[RPBE//r2SCAN+rVV10] hydroxylated α-cristobalite SiO₂(101) (single silanols, 4.9 OH/nm²), reaction Zr-O-H* + InMe3 → Zr-O-InMe2* + CH4 (next cycle's ligand exchange; following O-H* + ZrCl4 → O-ZrCl3* + HCl and then O-ZrCl3* + H2O → O-ZrCl2(OH)* + HCl and then O-ZrCl2(OH)* + H2O → O-ZrCl(OH)2* + HCl and then O-ZrCl(OH)2* + H2O → O-Zr(OH)3* + HCl; the grafted Zr is bonded to one O and one OH of the surface), 1.63 nm² cell (remark: r2SCAN+rVV10 missed its lab check on barriers; other bonds change too): reverse barrier (from the adsorbed products) = 1.78 eV